Calculated properties

Crystal  Symmetry  System  Method  Remark  Result
RuZnCd5  Immm, #71  -  DFT-LDA  doubtful: it includes the strain energy of another functional's geometry  mixing enthalpy with respect to Fm-3m RuZn6 and Fm-3m RuCd6 42.01 meV atom⁻¹
LiRhS2  P-3m1, #164  -  GGA-PBEsol  -  bulk modulus K 75 GPa
V3P  Pm-3n, #223  neutral point defect O_i, periodic cell with 32 atoms  r²SCAN  -  maximum displacement of a host atom from its unrelaxed position 0.524 Å
W3MoRu12  Pmm2, #25  -  BEEF-vdW  -  density of electronic states g(E) within roughly 0.4 eV on either side of the Fermi level 1.027 states/eV per atom
V4O9N  P1  middle pair  HSE06+D3(BJ)  doubtful  calculated widest DOS gap near the Fermi level EF 1.561 eV
Lu2Zr2O7  C2/m, #12  (110) slab, 10.9 Å slab  HSE  -  average distance from each atom to its closest neighbor 1.999 Å; z_max − z_min of the slab's atomic positions 9.995 Å; minimum atomic pair distance r_min 1.928 Å
PbOsO3  I41/amd, #141  -  GGA-PBEsol  -  density of electronic states g(E) within roughly 0.4 eV on either side of the Fermi level 0.553 states/eV per atom
K2PbHgCl6  R3  Sr substituting for K (site 2 of 2), 1 in 6  DFT-LDA  doubtful: the moment doesn't fit the electron count, so bands are partly filled on this k-mesh  total spin magnetic moment of the cell 0.770 Bohr magnetons; largest local spin magnetic moment μ_spin 0.356 Bohr magnetons